GdCoPbSi2 (space group Aem2) by HISS → density of states within about 0.4 eV of the Fermi level 0.271 states/eV per atom, spin polarisation near the Fermi level 0.78 %, largest spin moment on one atom 7.095 μB
CaMg5Se6 (space group C2/m), biaxially strained by +1.6% in the (100) plane, cell otherwise fixed by hybrid DFT (HSE06) → computed smallest direct gap 3.132 eV, hole mass (harmonic mean over directions) 0.400 m_e, energy relative to the unstrained cell 5.016 meV/atom, mean in-plane stress, positive in tension 2.295 GPa